compound & symmetry & system & functional & remark & result \\
\hline
orthorhombic BaMn2PbGe & Cmcm, #63 & - & MACE-MPA-0 (machine-learned potential) & not the ground state; doubtful: the cell and its end members may not have kept one structure & ΔE_mix vs. I4/mmm BaMn2Ge2 and I4/mmm BaMn2Pb2 -9.996 meV per atom \\
trigonal PdCd2 & P-3m1, #164 & - & r²SCAN & - & D_calc 9.797 g cm⁻³; mean nearest-neighbour distance 2.789 Å; lattice constant a 3.048 Å; c 6.978 Å; ⟨d_NN⟩ (Cd site, 12-fold coordination) 3.017 Å \\
cubic MgTiIrGa & F-43m, #216 & - & PBEsol+DMFT & - & calculated band-gap energy 1.0 eV \\
trigonal Sn2Ge7Si3 & P3m1, #156 & +3% shear, axes [1-100] and [11-20] & GGA-PBEsol & without LO-TO splitting & maximum zone-center phonon frequency (no LO-TO splitting) 440 cm⁻¹ \\
full-Heusler Ba2AuSb & - & biaxially strained by +4.5% in the (001) plane, cell otherwise fixed & r²SCAN & - & mean nearest-neighbour distance 3.687 Å; shortest Ba–neighbor distance in the first coordination shell 3.687 Å; longest Ba bond length in the first coordination shell 3.687 Å \\
tetragonal In2BC2 & I4/mmm, #139 & - & HSE12 & without LO-TO splitting & maximum zone-center phonon frequency (no LO-TO splitting) 1514 cm⁻¹ \\
VRuCoSi3 & R3m & +2% biaxial strain in the (0001) plane & HISS & - & atomic volume 14 A^3/atom \\
tetragonal BeLi2Br4 & I-42m, #121 & - & M06-SX & - & calculated smallest valence-to-conduction band gap at the same k-point 6.570 eV \\